Compound	Symmetry	Case	Method	Remark	Result
PbMn2SeTe2	P3m1	-	DFT-r2SCAN	not the ground state	theoretical density 5.344 g/cc; average distance from each atom to its closest neighbor 2.746 Å; cell parameter a 4.397 Å; c-axis lattice parameter 12.09 Å; mean bond length between the Mn site and its 4 nearest neighbours 2.696 Å
TiNiAl<sub>6</sub>	C2	-	DFT-HSE06	doubtful: it includes the strain energy of another functional's geometry	total energy with respect to the C2/m configuration with 50% unlike-atom pairs -18.75 meV per atom
C<sub>5</sub>H<sub>3</sub>Cl<sub>2</sub>N	Fmm2	-	PET-MAD-S 1.6+D3(BJ) (machine-learned potential)	-	formation energy from the elements -0.09 eV/atom
ThMn12-type Be<sub>12</sub>Ti	-	-	DFT-r2SCAN	-	theoretical E<sub>g</sub> 0.00 eV
Sc<sub>5</sub>Ag<sub>4</sub>Si	P4/mmm	-	PET-OMat-S (machine-learned potential)	-	second-order elastic constant C<sub>44</sub> 33.64 GPa; VRH Poisson's ratio 0.421
V<sub>2</sub>CrMo	P4/mmm	-	HISS	-	theoretical E<sub>g</sub> 0.00 eV
Si<sub>3</sub>As<sub>4</sub>	P-43m	uniaxial strain ∥ [111]: -4.5%	GW (G0W0@PBE)	-	theoretical E<sub>g</sub> (direct) 0.545 eV
Co<sub>5</sub>Ga<sub>4</sub>Al	P4/mmm	uniaxial strain ∥ [110]: +0.75%	MS-B86bl	-	theoretical E<sub>g</sub> 0.00 eV
C<sub>10</sub>H<sub>15</sub>N<sub>3</sub>O<sub>8</sub>	P1	-	rVV10	-	theoretical E<sub>g</sub> 4.14 eV
MgMnRh<sub>2</sub>	Fm-3m	-	DFT-r2SCAN	not the ground state	θ<sub>D</sub> from elastic constants 394.8 K
CoAl<sub>4</sub>Cu<sub>3</sub>	P3m1	-	DFT-PBEsol	-	magnetic moment per atom 0.07 μB per atom
Sb<sub>4</sub>Se<sub>3</sub>	R-3m	-1.5% (0001) biaxial strain	rev-vdW-DF2	-	volume per atom 27.9 Å³ per atom
FeCo4Pd	P3m1	-	EAM (force field)	-	Voigt–Reuss–Hill shear modulus 52.79 GPa; E<sub>Hill</sub> 143.2 GPa; second-order elastic constant C<sub>11</sub> 238.0 GPa; second-order elastic constant C<sub>12</sub> 150.7 GPa; second-order elastic constant C<sub>13</sub> 107.8 GPa; second-order elastic constant C<sub>33</sub> 281.6 GPa
Pb<sub>3</sub>Cd<sub>2</sub>Se<sub>5</sub>	R-3m	-	optPBE-vdW	-	harmonic average of the effective mass of holes over crystal directions 0.282 mₑ
In2AlGaP2As2	P2	-	DFT-HSE06	-	volume per atom 24.2 Å³ per atom
Cu<sub>5</sub>AgSe	P4/mmm	-	HISS	-	theoretical E<sub>g</sub> 0.00 eV